crystal	space group	system	functional	remark	result
trigonal Pt5Se6Te4	P3m1, #156	uniaxial strain ε = +2.25% along [11-20]	r2SCAN+D3(BJ)	-	lattice parameter a 3.878 angstrom; c lattice constant 25.15 angstrom; ρ 9.793 g cm⁻³; mean nearest-neighbor separation 2.579 angstrom; smallest first-neighbour distance of platinum 2.540 angstrom; maximum distance from Pt to its first-shell neighbors 2.655 angstrom
rhombohedral perovskite KNbO3	-	strained +3% in shear between [11-20] and [1-100]	r2SCAN+D3(BJ)-ATM	-	computed direct gap Eg,dir 3.446 eV
half-Heusler RhSbTi	F-43m, #216	-	PBEsol	-	mh* (harmonic average over directions) 0.694 m_e; G_VRH 60.75 GPa; Hill-averaged Young's modulus 161.5 GPa; elastic stiffness c11 230.2 GPa; elastic stiffness c12 121.2 GPa
BaCa2SeO6	R-3	+1% biaxial strain in the (0001) plane	PET-OMat-S (machine-learned potential)	-	V/N 15.1 Å³ per atom
orthorhombic As2In4PSb	Pmm2, #25	-	PBEsol	-	bulk elastic modulus 54 GPa
Na2CdSnSe4	I-4	-	LDA	doubtful: it includes the strain energy of another functional's geometry	formation enthalpy -0.67 eV/atom
Ti6BSi2	P-62m	-	BLYP	doubtful: it includes the strain energy of another functional's geometry	formation enthalpy -0.55 eV/atom
monoclinic BeMg3S2Te2	Cm, #8	-	r2SCAN+D3(BJ)-ATM	doubtful	electron effective mass 0.51 m_e